Q: What does HSE06 (relaxed in HSE06) + transition-state theory with r2SCAN prefactors give for the molecular H2 interstitial defect in amorphous InZnO (In/Zn = 5/1) (mean of void-adjacent sites) (remark: a learned potential made the glass; not checked against measurements)?
A: The log10 of the lowest-barrier hop's rate per second (charge 0, from H2 to one H on metal and a hydroxyl, at 100 °C) is 4.1, the log10 of the lowest-barrier hop's rate per second (charge 0, from H2 to one H on metal and a hydroxyl, at 250 °C) is 6.5 and the log10 of the lowest-barrier hop's rate per second (charge 0, from H2 to one H on metal and a hydroxyl, at 400 °C) is 7.8.